Simulation summary

Q: What does DFT (r2SCAN) give for a silver dopant on a palladium site in LaYPd2 [P4/mmm] (site fraction 1/16)?
A: The lattice constant a is 3.567 Å, the lattice constant c is 7.273 Å, the mean distance from the doped site to its 13 nearest neighbours is 3.284 Å and the change in volume per atom is 0.796 %.

Q: What does DFT (r2SCAN) give for InGeTe2(11-20) [R-3m] (film thickness 6.4 Å)?
A: The calculated band gap is 0.00 eV.